Compound & Case & Method & Remark & Dissociation energy at 0 K [eV] \\
\hline
gas-phase dissociation B(CH2tBu)Cl2⁺ → B(CH2tBu)Cl + Cl⁺ & - & ωB97M-V//ωB97X-D3(BJ) & not checked against measurements & 8.33 \\
the gas-phase dissociation Cl2⁻ → Cl⁻ + Cl & parent molecule: chlorine & ωB97M-V//ωB97X-D3(BJ) & not checked against measurements & 1.36 \\
CO neutral loss (RuF2(CO)⁻ → RuF2⁻, gas phase) & - & ωB97M-V//ωB97X-D3(BJ) & not checked against measurements & 1.59 \\
the gas-phase dissociation AlMe2(NEtMe)⁺ → AlMe2 + NEtMe⁺ (rearranged) & - & ωB97M-V//ωB97X-D3(BJ) & not checked against measurements & 1.72 \\
gas-phase dissociation Si(nPr)Cl2⁺ → SiCl2⁺ + nPr & - & ωB97M-V//ωB97X-D3(BJ) & not checked against measurements & 4.53 \\
reaction CHF$_2$CF$_2$CH$_2$F⁺(g) → CHF$_2$CF$_2$⁺(g) + CH$_2$F(g) & parent molecule: 1,1,2,2,3-pentafluoropropane & ωB97M-V//ωB97X-D3(BJ) & not checked against measurements & 1.63 \\
the gas-phase dissociation AlCl3(NMe3)⁺ (in loosely held pieces) → AlCl2(NMe3)⁺ + Cl & - & ωB97M-V//ωB97X-D3(BJ) & not checked against measurements & 1.87 \\
gas-phase dissociation SiMe3(OAc)⁺ → SiMe3⁺ + OAc & - & ωB97M-V//ωB97X-D3(BJ) & not checked against measurements & 2.54 \\
gas-phase dissociation ZrEtCl⁺ → ZrEt⁺ (rearranged) + Cl & - & ωB97M-V//ωB97X-D3(BJ) & not checked against measurements & 4.77 \\
gas-phase dissociation SiH3(StBu)⁻ → SiH2(StBu)⁻ + H & - & ωB97M-V//ωB97X-D3(BJ) & not checked against measurements; the ion is at best metastable & 1.42 \\
the gas-phase dissociation CBr2⁺ → CBr + Br⁺ & - & ωB97M-V//ωB97X-D3(BJ) & not checked against measurements & 5.54 \\
gas-phase dissociation GeMe3Et⁺ → GeMe3⁺ + C2H5 & - & ωB97M-V//ωB97X-D3(BJ) & not checked against measurements & 1.00 \\
gas-phase dissociation SnH3(NEt2)⁺ → SnH3 + NEt2⁺ (rearranged) & - & ωB97M-V//ωB97X-D3(BJ) & not checked against measurements & 0.30 \\
gas-phase dissociation Rh(EtCp)2⁺ → Rh(EtCp) + EtCp⁺ & - & ωB97M-V//ωB97X-D3(BJ) & not checked against measurements; a ground state's spin is unsure & 7.10 \\
splitting of gaseous VO⁻ into a neutral vanadium atom and a singly charged oxygen anion & - & ωB97M-V//ωB97X-D3(BJ) & not checked against measurements; unsure, as CCSD(T) disagrees; a ground state's spin is unsure & 5.72 \\
the gas-phase dissociation Si(allyl)H3⁺ → Si(allyl)H2 + H⁺ & - & ωB97M-V//ωB97X-D3(BJ) & not checked against measurements & 8.60 \\
gas-phase dissociation InMe2(SMe)⁺ → InMe(SMe)⁺ + CH3 & - & ωB97M-V//ωB97X-D3(BJ) & not checked against measurements & 0.99 \\
H loss from C$_2$H$_3$⁺ to give CH$_2$C⁺ in the gas phase & parent molecule: vinyl radical & ωB97M-V//ωB97X-D3(BJ) & not checked against measurements & 6.00 \\
anion dissociation (GeF$_3$I⁻ → GeF$_3$⁻ + I, gas phase) & - & ωB97M-V//ωB97X-D3(BJ) & not checked against measurements & 0.93 \\
gas-phase dissociation SiCpF⁻ (rearranged) → SiF⁻ + Cp & - & ωB97M-V//ωB97X-D3(BJ) & not checked against measurements; the ion is at best metastable & 2.58 \\
the gas-phase dissociation TeH(iPr)⁺ → Te(iPr) + H⁺ & - & ωB97M-V//ωB97X-D3(BJ) & not checked against measurements; a structure keeps a stray imaginary mode & 8.06 \\
gas-phase dissociation Ti(MeCp)I3⁻ → TiI3 + MeCp⁻ & - & ωB97M-V//ωB97X-D3(BJ) & not checked against measurements; far from the other functionals & 4.45 \\
the gas-phase dissociation InMe2(OH2)⁺ → InMe(OH2) + CH3⁺ & - & ωB97M-V//ωB97X-D3(BJ) & not checked against measurements & 5.79 \\
H loss from GeH$_3$(NCO)⁺ to give GeH$_2$(NCO)⁺ in the gas phase & - & ωB97M-V//ωB97X-D3(BJ) & not checked against measurements & 0.87 \\
gas-phase dissociation Si2H5(NiPr2)⁺ → SiH3SiHN(CH(CH3)2)2 + H⁺ & parent molecule: (diisopropylamino)disilane & ωB97M-V//ωB97X-D3(BJ) & not checked against measurements & 9.60 \\
gas-phase dissociation HfBr(NMe2)2⁻ → Hf(NMe2)2 + Br⁻ & - & ωB97M-V//ωB97X-D3(BJ) & not checked against measurements & 1.66 \\
ReBr$_5$⁺ → Br⁺ + ReBr$_4$ in the gas phase & - & ωB97M-V//ωB97X-D3(BJ) & not checked against measurements; far from the other functionals & 4.35 \\
gas-phase dissociation InHMe2⁻ → InMe2⁻ + H & - & ωB97M-V//ωB97X-D3(BJ) & not checked against measurements & 2.10 \\
gas-phase dissociation [(LiH)2]⁺ → LiH⁺ (as loosely held pieces) + LiH & - & ωB97M-V//ωB97X-D3(BJ) & not checked against measurements & 2.53 \\
Br loss from PO$_2$Br⁺ to give PO$_2$⁺ in the gas phase & - & ωB97M-V//ωB97X-D3(BJ) & not checked against measurements & 1.79 \\
the gas-phase dissociation GaCl2(NMe2)⁻ → GaCl2 + NMe2⁻ & - & ωB97M-V//ωB97X-D3(BJ) & not checked against measurements & 3.85 \\
Rh(CO)$_2$⁻ + NO dissociation channel of gas-phase Rh(CO)$_2$(NO)⁻ & - & ωB97M-V//ωB97X-D3(BJ) & not checked against measurements & 1.62 \\